[r²SCAN+SOC] Ca3Nb3Ir6Al2Zn (space group F222): calculated band gap E_g = 0.00 eV
[HSEsol] MnFe4 (space group Fmmm), (001) surface, 9.9 Å film: calculated band gap E_g = 0.00 eV
[HSE12] TaS₂H (space group R3m): calculated band gap E_g = 3.07 eV
[r²SCAN] Ti₂V₂CN₃ (space group R-3m), (11-20) surface, 5.9 Å thin film: calculated band gap E_g = 0.00 eV